{"compound": "GeV2O4", "space_group": "Fd-3m", "system": "temperature: 300, mass of: Ge, mass: 28.1", "method": "Boltzmann equation in r2SCAN+U, with Ge's mass set to 28.1", "remark": "without scattering by spins", "κ_lat,b(300 K) from r²SCAN+U BTE calculations with the mass of one atomic species changed [W/m·K]": 44.04, "c-axis lattice thermal conductivity at 300 K from the Boltzmann transport equation in r2SCAN+U with the atomic mass of one element modified [W/m·K]": 44.04}
{"compound": "CsGaSCl2 (010) surface", "space_group": "Pnma", "method": "r2SCAN meta-GGA", "specific surface energy [J m-2]": 0.21}